DFT (r2SCAN) predicts that orthorhombic ThMo2O8 [P212121] has a compression modulus of 41 GPa. r²SCAN+rVV10 predicts that rhombohedral CsScTe2 [R-3m] has a compression modulus of 34 GPa.